Calculated properties

* C14 VBe2, (11-20) surface plane: r2SCAN surface energy 3.06 J/m²
* Fm-3m TiN(100) on P-3m1 CaCd2P2(0001): r²SCAN+rVV10 shortest distance across 2.43 Å, interface dipole -0.497 eV
* BaZrN2(001) with a TiN(100) overlayer: r²SCAN+rVV10 (remark: this method failed a lab check: work of separation) work of separation 1.01 J/m²
* Nb(110) in contact with Ti-ended Ti2SC(0001) (211 MAX structure): r²SCAN+rVV10 work of separation 4.15 J/m², work of adhesion (at most twice the metal's surface energy) 4.15 J/m², contact angle 47.7 degrees, spacing 2.53 Å
* P63/mmc InSe(0001) on F-43m GaAs(111)A, fit 2: r²SCAN+rVV10 work of separation 0.367 J/m², shortest distance across 2.97 Å, interface dipole -0.247 eV
* R-3 MgPSe3(0001) on P-3m1 ZrSe2(0001): r²SCAN+rVV10 work of separation 0.286 J/m², shortest distance across 3.82 Å, interface dipole -0.0803 eV
* Im-3m Li(100) on Pna21 CdP2(100): r²SCAN+rVV10 with HSE06 band edges (remark: this method failed a lab check: a barrier's change between two metals on one substrate) electron barrier 0.624 eV, hole barrier 1.49 eV
* B in Ag at 650 K: r2SCAN free energy of segregation to grain boundaries -0.325 eV, segregation energy at the deepest site -0.742 eV, volume added per dissolved atom 11.0 Å³
* P42/mnm MgF2(110) on Pnma Ca2GeO4(101), fit 2: r²SCAN+rVV10 with HSE06 band edges valence offset (film less substrate) -4.06 eV, conduction offset (film less substrate) 0.120 eV
* P-4m2 AlGaAs2(112) [zincblende (110)] on P63/mmc MoS2(0001): r²SCAN+rVV10 work of separation 0.258 J/m², shortest distance across 3.43 Å, interface dipole -0.115 eV
* CuSe2(010) with a Mo5Si3(100) overlayer: r²SCAN+rVV10 work of separation 2.81 J/m², shortest distance across 2.29 Å, contact potential -0.915 eV
* LiI(111) with a Cu2ZnSiS4(010) overlayer: r²SCAN+rVV10 work of separation 0.342 J/m², shortest distance across 2.48 Å, interface dipole 0.425 eV
* arsenene on HfNCl: r²SCAN+rVV10 binding energy 11.4 meV/Å², spacing 3.56 Å, interface dipole 0.119 eV
* P63/mmc Ru(0001) on R-3 SbI3(0001): r²SCAN+rVV10 shortest distance across 2.66 Å, interface dipole 0.421 eV
* Fe2Co3 in I4/mmm: r²SCAN+rVV10 work of adhesion to Cu(001) by r2SCAN+rVV10 3.25 J/m², energy of the interface with Cu(001) by r2SCAN+rVV10 1.95 J/m², wetting ratio with Cu(001) by r2SCAN+rVV10 0.795
* P63/mmc AlTi4N3(0001) on Pm-3m YAg(110), fit 2: r²SCAN+rVV10 work of separation 3.12 J/m², shortest distance across 2.71 Å, contact potential 1.50 eV